Crystal; Case; Theory; Remark; Defect relaxation volume for q = 0 [Å³]
α-aluminum(III) oxide; v_O–Zn_Al center, most favourable atomic arrangement for each defect charge; r2SCAN; not checked against measurements; 3.1